| compound | space group | case | theory | remark | result |
|---|---|---|---|---|---|
| hexagonal La2O3 | P-3m1 | Co on La's site, charge +2, spin 3, about Cs symmetry, nucleus: La with 7 O at 2.32 to 2.77 Å, 3.38 Å from the atom with the most spin, mean of 2 alike | hybrid DFT (HSE06) | a lower, rearranged state exists | atomic spin population (Voronoi partitioning) -0.001 electrons; integrated s spin density inside the atomic PAW sphere 0.001 electrons; PAW-sphere p spin population of the atom 0.003 electrons; d contribution to the site's PAW-sphere spin magnetisation -0.004 electrons |
| O-site F in amorphous Ga-Zn mixed oxide ([Ga]:[Zn] = 1:2) | - | at an O site originally bonded to Ga at 1.86 Å, Ga at 1.88 Å, Zn at 1.96 Å, Fermi level at the conduction band minimum, against ½F2 and ½O2 | HSE06 (relaxed in HSE06) | a learned potential made the glass; not checked against measurements; one site in one model | E^f (q = +1) -0.11 eV; E^f (q = -1) 0.70 eV |
| O vacancy with added NH near the interface of amorphous Al2O3 on ZnO(11-20) | - | 0.5 Å into the amorphous Al2O3 from interface 1 | DFT (r2SCAN) | one site in one model; a lower structure may be missing; not checked against measurements | E<sub>b</sub> (>0 bound, free NH radical reference) at midgap E<sub>F</sub> of ZnO 2.40 eV; binding energy (positive if bound) relative to a free NH radical, Fermi level at the CBM of ZnO 3.64 eV |
| orthorhombic yttrium(III) fluoride | Pnma, no. 62 | substitutional Ca impurity at the Y site (Ca<sub>Y</sub>) | DD-RSH-CAM | a lower state may be missing; a charge may not be stable; the host's gap may be too wide; this method missed its lab check | (+/0) defect level above the top of the valence band 3.16 eV; (+/0) defect level below the bottom of the conduction band 10.36 eV; (0/-) defect level above the top of the valence band 3.23 eV; (0/-) defect level below the bottom of the conduction band 10.29 eV |
| cleavage of the Si–C bond in Si(OH)<sub>2</sub>F-CH<sub>3</sub>, a molecular model of low-k organosilicate glass, by aqueous H<sub>3</sub>PO<sub>4</sub> | - | 3 further explicit waters, etchant at 1 mol/L, associative path | r²SCAN-D4/SMD//B3LYP-D4 | this method missed its lab check; the change with temperature is unreliable | log10 of the Eyring rate constant per bond (s⁻¹) at 80 °C and 1 M etchant -10.9; log10 of the Eyring rate constant per bond (s⁻¹) at 160 °C and 1 M etchant -8.6 |
| 4H-carborundum | - | Al–Al defect pair (Al<sub>Si</sub>–Al<sub>Si</sub>), 4H polytype, charge 0, spin 1, on the quasi-cubic site of Si and the quasi-cubic site of Si, about Cs symmetry, nucleus: Si with 4 C at 1.86 to 1.90 Å, 3.75 Å from the atom with the most spin | PBEsol on HSE06 geometries | the ground state is unsure; probably depends on the cell's size | atomic spin population (Voronoi partitioning) 0.008 electrons |
| GaP(110) surface without adsorbates | - | neutral Ge atom on Ga's site, 1.25 nm² cell | r²SCAN+rVV10 | this method missed its lab check | E<sub>seg</sub> (layer 6 → top layer), negative if favorable -1.01 eV; ΔE<sub>seg</sub>(L6→L2), negative for favourable segregation -0.41 eV; E<sub>seg</sub>(6→3), negative = favourable -0.30 eV; energy of the atom in the fourth layer relative to the sixth layer -0.18 eV |
| In<sub>2</sub>O<sub>3</sub> (amorphous) | - | In atom (bonded to 5 O at 2.08 to 2.36 Å), defect-free, quenched sample 7 | LAK on r²SCAN geometries | such values missed their lab check, which had only other elements; a learned potential made the glass | C_Q(¹¹⁵In) 232 MHz |
| baddeleyite (zirconium(IV) oxide) | - | H–Ca defect pair (H<sub>i</sub>–Ca<sub>Zr</sub>), charge 0, spin 1/2, about C1 symmetry, nucleus: Zr with 7 O at 2.09 to 2.17 Å, 2.09 Å from the atom with the most spin | DD-PBE0 on HSE06 geometries | this charge is never the stable one; the isotropic part is numerically unsure by about 3 MHz; the isotropic part lacks core polarization | ⁹¹Zr Fermi contact term A<sub>iso</sub> 12.2 MHz |
| O vacancy with 2 La in place of 2 Hf beside it near the interface of orthorhombic HfO2(100) on amorphous SiO2 | - | 0.7 Å into the orthorhombic HfO2 from interface 1 | DFT (r2SCAN) | one site in one model; a metastable level in HSE06; includes a wider rearrangement of the stack; the same calculation in HSE06 missed its lab check | defect charge transition energy (-1/-2) above the valence band edge of orthorhombic HfO<sub>2</sub> 4.09 eV |
| MgZnO<sub>2</sub> (Pmc21) with 6.25% of the Mg sites occupied by In (1.3×10²¹ cm⁻³) | - | ordered alloy, periodic array of neutral dopants, at the undoped r2SCAN lattice, no spin-orbit coupling | TASK on r²SCAN geometries | the same calculation in HSE06 missed its lab check | calculated carrier-induced bandgap shift at matched electron density (undoped host, uniform neutralising background) -0.095 eV; upward shift of the absorption onset energy (pristine host, same electron density, uniform neutralising background) 0.948 eV; electron optical effective mass (undoped host, same electron concentration, jellium background) 0.512 m_e; unscreened Drude plasma energy with the dopants replaced by jellium at the same free-electron density 1.89 eV |
| rutile germanium(IV) oxide | - | substitutional Ag impurity at the Ge site (Ag<sub>Ge</sub>), charge 0, spin 1/2, about D2h symmetry | DD-PBE0 on HSE06 geometries | - | total silver spin population 0.41 electrons; total germanium spin population 0.01 electrons; total oxygen spin population 0.58 electrons |
| Si–O bond cleavage in SiH(GeH<sub>3</sub>)<sub>2</sub>-OH (a cluster model of SiGe) by HF<sub>2</sub>⁻ in aqueous solution | - | 3 further explicit waters, etchant at 1 mol/L, associative path | LC-ωPBE-D3(BJ)/SMD//B3LYP-D4 | this method missed its lab check | Gibbs energy of activation at 25 °C taken as the largest increase from the reactants or any preceding minimum 62.3 kJ/mol; log10 of the Eyring rate constant per bond (s⁻¹) at 25 °C and 1 M etchant 1.9 |
| a-In-Ga-O (cation ratio In:Ga = 1:5) | - | O atom (bonded to 2 In and 1 Ga at 1.85 to 2.21 Å), defect-free, quenched sample 5 | LAK on r²SCAN geometries | such values missed their lab check; a learned potential made the glass | ¹⁷O NMR quadrupolar coupling parameter C_Q 5.38 MHz |
| a-In-Ga-O (cation ratio In:Ga = 1:1) | - | O atom (bonded to 4 In; 3.24 Å from the defect) at an O vacancy (charge +2; the missing O was bonded to 3 In; nearest metals In at 2.7 Å, In at 2.7 Å, Ga at 2.8 Å, In at 2.9 Å and In at 3.2 Å) | DFT (r2SCAN) | not checked against measurements; a learned potential made the glass; without the cell's charged background, about 0.2 eV higher per unit of positive charge; with the core hole its sign may differ | O 1s XPS binding energy shift (initial-state approximation) referenced to the mean of all O sites in the defect-free film 0.57 eV; change in the atom's initial-state O 1s binding energy on introducing the defect 0.14 eV |
| the aqueous cleavage of the Si-N bond of Si(NHSiH3)(NH2)2-NHSiH3 (a cluster model of silicon nitride) by HF with HCl | - | 3 further explicit waters, etchant at 1 mol/L, its parts already together, an alternative to the lowest path found, associative path | LC-ωPBE-D3(BJ)/SMD//B3LYP-D4 | this method missed its lab check; ωB97M-V's Si-N barriers are far below those from measured etch rates | Gibbs energy of activation at 25 °C taken as the largest increase from the reactants or any preceding minimum 29.6 kJ/mol |
| single Cl adatom supported on a WS<sub>2</sub> monolayer sheet | - | - | rev-vdW-DF2 | not checked against measurements | E<sub>ad</sub>, free-atom reference (negative for exothermic adsorption) -0.942 eV |
| organosilica glass (SiCOH) with Si:CH3 = 3:1 (model composition Si<sub>30</sub>C<sub>10</sub>O<sub>55</sub>H<sub>30</sub>) | - | reaction Si-CH3 + CH3OH → Si-OCH3 + CH4 of one molecule with one Si-CH3 bond, at one 1.84 Å bond picked for a low transition state, with the attacked Si bonded to 3 O and 1 C, and the leaving C to 3 H and 1 Si at angles of 110°, 111° and 112° to the bond, in the product | r²SCAN+rVV10 | the glass is a bond-switching model | net Bader charge of the silicon atom under attack 3.25 e; partial charge (Bader) on the molecule's O -1.39 e |
| HI* on Al/Cu-terminated θ-CuAl<sub>2</sub>(101) | - | - | detailed balance with unit sticking on r²SCAN+rVV10//rev-vdW-DF2 | the same calculation in rev-vdW-DF2 missed its lab check on binding energies; some starts fell apart, so it may be short-lived | log10 k<sub>des</sub>(200 °C) in s⁻¹ 11.8; log10 k<sub>des</sub>(300 °C) in s⁻¹ 12.1; log10 k<sub>des</sub>(400 °C) in s⁻¹ 12.4 |
| β-gallium sesquioxide | - | vacancy–Al defect pair (V<sub>O</sub>–Al<sub>Ga</sub>), on the O site with 3 Ga neighbours at a mean 1.91 Å and the Ga site with 6 O neighbours at a mean 2.00 Å, net spin 1 μB at charge +1 and 0 μB at charge 0, in a metastable form at charge 0 | HISS | one charge is never the lowest (negative U); the pair isn't bound at some charges; this method missed its lab check | (+/0) defect level above the top of the valence band 3.54 eV; (+/0) defect level below the bottom of the conduction band 1.85 eV |
| reaction [MoO<sub>4</sub>]²⁻ + C<sub>7</sub>H<sub>6</sub>O<sub>3</sub> ⇌ [MoO<sub>3</sub>(C<sub>7</sub>H<sub>4</sub>O<sub>3</sub>)(H<sub>2</sub>O)]²⁻ in aqueous solution | - | ligand, in any protonation state: salicylate | DLPNO-CCSD(T)/CBS//B3LYP-D4 plus ωB97M-V/SMD solvation with no outer waters | not checked against measurements, and ωB97M-V/SMD's mean absolute error on binding constants is 9.3 log units | decadic logarithm of K<sub>eq</sub> at 25 °C 2.5 |
| baddeleyite-type hafnium(IV) oxide | - | Li–Ti defect pair (Li<sub>i</sub>–Ti<sub>Hf</sub>), net spin 0 μB at charge +1 and 1 μB at charge 0 | DD-r²SCAN | from an extrapolated curve; such barriers missed their lab check, and real ones can be far lower | classical activation energy for electron capture at charge +1, from the CC diagram 0.65 eV |
| amorphous multicomponent oxide with In, Ga and Zn cations in a mole ratio of 3:1:2 | - | In atom (bonded to 6 O; 2.72 Å from the defect) at two interstitial H from a split H2 (charge 0; as one H on metal and a hydroxyl; the metals nearest to either H are Zn at 1.6 Å, Zn at 1.9 Å, Ga at 2.3 Å, Zn at 2.5 Å and In at 2.7 Å) | DFT (r2SCAN) | not checked against measurements; a learned potential made the glass; includes a lasting rearrangement of the glass; with the core hole its sign may differ | In 1s XPS binding energy shift (initial-state approximation) referenced to the mean of all In sites in the defect-free film -0.08 eV; change in the atom's initial-state In 1s binding energy on introducing the defect 0.39 eV |
| P-doped Si<sub>3</sub>Ge (P-4m2, 1.04% of Si sites substituted, 3.8×10²⁰ cm⁻³) | - | ordered alloy, periodic array of neutral dopants, site beside 4 Si, at the undoped r2SCAN lattice, site symmetry -42m, no spin-orbit coupling | HSE06 on r²SCAN geometries | this method missed its lab check; another form is close in energy, and other methods may prefer it | calculated carrier-induced bandgap shift at matched electron density (undoped host, uniform neutralising background) -0.017 eV |